Simulation summary

added Mo atom in a-MgSiO3, averaged over the lowest-energy site in each cell by PBEsol on r2SCAN geometries (remark: not checked against measurements; a learned potential made the glass) → (4+/3+) level relative to the valence band maximum 0.59 eV, (3+/+) level relative to the valence band maximum 2.26 eV, (+/0) level relative to the valence band maximum 2.64 eV
low quartz (SiO2), S_O-H_i associate, N↑ − N↓ equivalent to 1 μB at q = 0 and 0 μB at q = -1, higher-lying local minimum at q = 0 by HSE06 hybrid DFT (remark: one charge is never the lowest (negative U)) → (0/−) level relative to the valence band maximum 4.05 eV, (0/−) level's depth below the conduction band minimum 3.77 eV
4H-SiC (space group P63mc), vacancy of C next to a vacancy of Si, in its lowest form at each charge by DD-r2SCAN (remark: the spin is unsure; its two charges lie on unlike sites or axes; not checked against measurements) → (0/−) level relative to the valence band maximum 2.16 eV, pressure dependence of the (0/-1) level above E_V, d(E_T − E_V)/dP 6 meV/GPa, pressure coefficient of E_C − ε(0/-1) -3 meV/GPa
tetragonal SrTiO3 (space group I4/mcm, no. 140), Tc_Ti, total spin moment of 2 μB in the +1 charge state and 3 μB in the 0 charge state by HISS (remark: depends on the cell's size; may include a distortion of the host itself; this method missed its lab check) → (+/0) level relative to the valence band maximum 1.82 eV, (+/0) level's depth below the conduction band minimum 2.24 eV
c-Si, Pt_Si-O_i associate, total spin moment of 0 μB in the 0 charge state and 1 μB in the -1 charge state by HSE06 hybrid DFT → (0/−) level relative to the valence band maximum 0.93 eV, (0/−) level's depth below the conduction band minimum 0.21 eV
monoclinic ZrO2 (space group P2_1/c, no. 14), In_Zr by HSE06 hybrid DFT (remark: the host's gap may be too narrow; not checked against measurements) → (+/−) level relative to the valence band maximum 0.95 eV, (+/−) level's depth below the conduction band minimum 4.33 eV
ordered AlSb0.75As0.25 (space group P-43m, no. 215), Ni_i, atomically ordered alloy by HSE06 hybrid DFT (remark: a lower state may be missing; spin-orbit coupling matters here, and is left out; less sure for a partly filled d or f shell; this method missed its lab check) → (+/0) level relative to the valence band maximum 0.75 eV, (+/0) level's depth below the conduction band minimum 0.68 eV
single Nb atom adsorbed on a suspended 2H-WSe2 monolayer by r2SCAN+rVV10 + SOC (remark: the same atoms are lower as another defect; such values missed their lab check) → (0/−) level relative to the valence band maximum 1.39 eV, (0/−) level's depth below the conduction band minimum 0.02 eV, (0/-1) charge transition level relative to the vacuum level -3.70 eV
wurtzite GaN, B_Ga-Sc_Ga associate, lowest-energy structure taken separately for each charge by HSE06 hybrid DFT (remark: not checked against measurements) → (+/0) level relative to the valence band maximum 0.43 eV, pressure dependence of the (+1/0) level above E_V, d(E_T − E_V)/dP -46 meV/GPa, pressure coefficient of E_C − ε(+1/0) 84 meV/GPa
ordered Ga0.125Al0.875N (space group Cm, no. 8), Re_Al, chemically ordered alloy, 4b site, 4 N neighbors, mean bond length 1.89 Å by DD-RSH-CAM (remark: spin-orbit coupling matters here, and is left out; less sure for a partly filled d or f shell) → (4+/3+) level relative to the valence band maximum 0.43 eV, (4+/3+) level's depth below the conduction band minimum 5.56 eV, (3+/2+) level relative to the valence band maximum 0.95 eV, (3+/2+) level's depth below the conduction band minimum 5.03 eV, (2+/+) level relative to the valence band maximum 2.82 eV, (2+/+) level's depth below the conduction band minimum 3.16 eV
wurtzite AlN (space group P63mc), Si on Al's site next to Zr on Al's site, in its lowest form at each charge by r2SCAN meta-GGA (remark: the pair may not be bound; not checked against measurements) → (2+/+) level relative to the valence band maximum 3.38 eV, pressure dependence of the (+2/+1) level above E_V, d(E_T − E_V)/dP 3 meV/GPa, pressure coefficient of E_C − ε(+2/+1) 39 meV/GPa
Aurivillius-phase SrBi2Ta2O9 (space group Cmc2_1, no. 36), C_Bi by r2SCAN with HSE06 band edges (remark: a charge may not be stable; the host's gap is unsure; this method missed its lab check) → (+/−) level relative to the valence band maximum 3.76 eV, (+/−) level's depth below the conduction band minimum 0.01 eV
zinc-blende BAs, Sc_B by r2SCAN with HSE06 band edges (remark: not converged with the cell's size; less sure for a partly filled d or f shell; a charge may not be stable) → (2+/+) level relative to the valence band maximum 0.06 eV, (2+/+) level's depth below the conduction band minimum 1.77 eV
interstitial Ge in Si-rich a-SiN:H (13 at.% H), averaged over the lowest-energy site in each cell by HSE06 on r2SCAN geometries (remark: not checked against measurements; the glass is a bond-switching model) → (2+/0) level relative to the valence band maximum 0.49 eV
Al2SbAs (space group P-4m2), I on As's site, an ordered alloy by HSE06 + a hydrogenic model with r2SCAN's band mass (remark: spin-orbit coupling matters here, and is left out) → (2+/+) level relative to the valence band maximum 1.25 eV, (2+/+) level's depth below the conduction band minimum 0.10 eV, (+/0) level relative to the valence band maximum 1.32 eV, (+/0) level's depth below the conduction band minimum 0.02 eV
Dy2O3 (space group Ia-3, no. 206), Se_O by r2SCAN with HSE06 band edges (remark: the host's gap may be too narrow; the carriers probably lie mostly on the host's atoms; 4f levels left out) → (0/−) level relative to the valence band maximum 5.14 eV, (0/−) level's depth below the conduction band minimum 0.31 eV
HfSiO4 (space group I41/amd), Si on Hf's site, net spin 2 μB at charge +2 and 1 μB at charge +1 by HISS (remark: the same atoms are lower as another defect; this method missed its lab check) → (2+/+) level relative to the valence band maximum 0.93 eV, (2+/+) level's depth below the conduction band minimum 7.28 eV
ordered GeSe0.25S0.75 (space group P-1, no. 2), Sc_Ge, chemically ordered alloy, 2i site, 3 S neighbors, mean bond length 2.44 Å by HSE06 hybrid DFT (remark: less sure for a partly filled d or f shell; this method missed its lab check) → (+/0) level relative to the valence band maximum 1.27 eV, (+/0) level's depth below the conduction band minimum 0.37 eV
galena (PbS) (space group Fm-3m, no. 225), Mo_i by r2SCAN+rVV10 with HSE06 band edges (remark: a lower state may be missing; spin-orbit coupling matters here, and is left out; less sure for a partly filled d or f shell; a charge may not be stable; this method missed its lab check) → (4+/3+) level relative to the valence band maximum 0.46 eV, (4+/3+) level's depth below the conduction band minimum 0.34 eV, (3+/2+) level relative to the valence band maximum 0.62 eV, (3+/2+) level's depth below the conduction band minimum 0.18 eV, (2+/+) level relative to the valence band maximum 0.67 eV, (2+/+) level's depth below the conduction band minimum 0.13 eV
rhombohedral LiNbO3 (space group R3c, no. 161), Fe_Nb by r2SCAN with HSE06 band edges (remark: less sure for a partly filled d or f shell; the host's gap is unsure; this method missed its lab check) → (4+/3+) level relative to the valence band maximum 1.24 eV, (4+/3+) level's depth below the conduction band minimum 3.79 eV, (3+/0) level relative to the valence band maximum 1.26 eV, (3+/0) level's depth below the conduction band minimum 3.77 eV, (0/2−) level relative to the valence band maximum 2.21 eV, (0/2−) level's depth below the conduction band minimum 2.82 eV
1T-HfS2, Pd_i by r2SCAN+rVV10 with HSE06 band edges (remark: a lower state may be missing; less sure for a partly filled d or f shell; a charge may not be stable) → (2+/+) level relative to the valence band maximum 0.68 eV, (2+/+) level's depth below the conduction band minimum 1.18 eV, (+/0) level relative to the valence band maximum 0.74 eV, (+/0) level's depth below the conduction band minimum 1.11 eV
monoclinic HfO2, V_Hf-H_i associate, N↑ − N↓ equivalent to 0 μB at q = -1 and 1 μB at q = -2, higher-lying local minimum at q = -2 by r2SCAN meta-GGA (remark: one charge is never the lowest (negative U); this method missed its lab check) → (−/2−) level relative to the valence band maximum 1.13 eV, (−/2−) level's depth below the conduction band minimum 3.46 eV
bixbyite In2O3 (space group Ia-3, no. 206), Hf_In-V_O associate, at the In site with 6 O neighbors (average distance 2.19 Å), spin moment 1 μB in the +2 charge state and 0 μB in the +1 charge state by HISS (remark: the pair isn't bound at some charges; this method missed its lab check) → (2+/+) level relative to the valence band maximum 3.00 eV, (2+/+) level's depth below the conduction band minimum 0.55 eV
ordered Hf0.5Zr0.5O2 (space group Pc, no. 7), V_O-V_O associate, O site with Hf×2, Zr×2 at ⟨d⟩ = 2.19 Å plus O site with Hf×2, Zr×2 at ⟨d⟩ = 2.19 Å, spin moment 0 μB at q = 0, 1 μB at q = -1, metastable configuration for q = 0 by DD-r2SCAN (remark: one charge is never the lowest (negative U)) → (0/−) level relative to the valence band maximum 5.33 eV, (0/−) level's depth below the conduction band minimum 1.00 eV
ordered Mg0.5Zn0.5Se (space group P-4m2, no. 115), Ta_Mg, atomically ordered alloy by HSE06 hybrid DFT (remark: spin-orbit coupling matters here, and is left out; less sure for a partly filled d or f shell; the host's gap may be too narrow) → (3+/2+) level relative to the valence band maximum 0.55 eV, (3+/2+) level's depth below the conduction band minimum 2.39 eV, (2+/+) level relative to the valence band maximum 1.27 eV, (2+/+) level's depth below the conduction band minimum 1.67 eV, (+/0) level relative to the valence band maximum 2.79 eV, (+/0) level's depth below the conduction band minimum 0.15 eV
Cu2O (space group Pn-3m), Mg on Cu's site, net spin 1 μB at charge 0 and 0 μB at charge -1, in a metastable form at charge -1 by HISS (remark: it has rearranged away from the named sites; this method missed its lab check) → (0/−) level relative to the valence band maximum 2.33 eV, (0/−) level's depth below the conduction band minimum 0.52 eV
tetragonal SnO, Cl_O by DD-RSH-CAM + a hydrogenic model with r2SCAN's band mass (remark: an unsure finite-size correction; the host's gap may be too wide; this method missed its lab check) → (+/0) level relative to the valence band maximum 0.55 eV
alpha-Al2O3 (space group R-3c), Ga on Al's site next to Zr on Al's site, in its lowest form at each charge by HSE06 hybrid DFT (remark: not checked against measurements) → (+/−) level relative to the valence band maximum 6.11 eV, pressure dependence of the (+1/-1) level above E_V, d(E_T − E_V)/dP 26 meV/GPa, pressure coefficient of E_C − ε(+1/-1) 25 meV/GPa
ordered Mg0.75Cd0.25Te (space group P-43m, no. 215), B_Te, atomically ordered alloy by DD-RSH-CAM (remark: spin-orbit coupling matters here, and is left out) → (3+/2+) level relative to the valence band maximum 0.89 eV, (3+/2+) level's depth below the conduction band minimum 2.46 eV, (2+/0) level relative to the valence band maximum 1.10 eV, (2+/0) level's depth below the conduction band minimum 2.25 eV, (0/−) level relative to the valence band maximum 1.74 eV, (0/−) level's depth below the conduction band minimum 1.62 eV
zinc-blende GaAs, Sb_Ga, total spin moment of 1 μB in the +1 charge state and 0 μB in the 0 charge state by DD-r2SCAN → (+/0) level relative to the valence band maximum 1.10 eV, (+/0) level's depth below the conduction band minimum 0.25 eV
Bi3SbTe6 (space group R-3m, no. 166), Sn_Te, ordered alloy, Wyckoff position 6c coordinated by 3 Bi atoms at 3.07 Å on average by DD-RSH-CAM (remark: spin-orbit coupling matters here, and is left out; this method missed its lab check) → (0/2−) level relative to the valence band maximum 0.18 eV, (0/2−) level's depth below the conduction band minimum 0.38 eV
rutile (TiO2), Ge_Ti by DD-RSH-CAM → (2+/0) level relative to the valence band maximum 0.90 eV, (2+/0) level's depth below the conduction band minimum 3.22 eV